* Tl2HgSiSe4 (I-42m): r2SCAN+rVV10 wavenumber of the softest optical phonon 25 1/cm, ω_max(Γ) with LO–TO splitting 415 1/cm, vibrational frequency of thallium moving in phase with its own copies 46 1/cm